DFT results

transition-state theory on rev-vdW-DF2//r²SCAN+rVV10 (no better than guessing on published processes) predicts that the initial uptake of MoO2Cl2 after the inhibitor butanethiol (100 Pa; a layer with a one-molecule gap in each cell wherever it stays) on TiN(111), with a full layer of NH in the places of the next N versus amorphous HfO2 with 6.7 OH per nm² (10 Pa precursor partial pressure) (remark: this method missed its lab check on sticking probabilities; first steps on ideal surfaces, not a film's selectivity; one patch of a glass that a learned potential made; the limits are for a further step that takes 1 s or no time; this approach missed its lab check on selectivity) has a lower limit of log10 of the uptake rate on NH-covered TiN over that on HfO2 (250 °C) of -7.1 and a upper limit of log10 of the uptake rate on NH-covered TiN over that on HfO2 (250 °C) of -2.8.